Calculated properties

When the band of the C-C stretch of CH bonded to two C and Hf (mixed with the bend of CH bonded to two C and Hf; C-C stretch of CH3 bonded to C; the highest in wavenumber of 3 such; 2 modes per cell) at the reacting site after the step O-H* + Hf(MeCp)2Me(OMe) → O-Hf(MeCp)2(OMe)* + CH4 on α-cristobalite SiO2(101) with 4.9 single silanols per nm² (1.6 nm² cell) is calculated with DFT (PBEsol) (remark: another conformer than in r2SCAN+rVV10; the product may have lower forms), the average length of the stretching bonds is 1.419 Å.